| formula | symmetry | theory | result |
|---|---|---|---|
| CaInBrCl2 | Cmcm | r2SCAN+rVV10 with independent particles and HSE06's gap | high-frequency dielectric constant ε_∞ in the independent-particle approximation 3.91; constringence 18.3; spread of the absorption onset energy E_onset between polarisations 0.53 eV; α at λ = 589 nm 0.00 per μm |
| InGaTeO6 | P312 | r2SCAN | electronic part of the relative permittivity at the r²SCAN level 3.94 |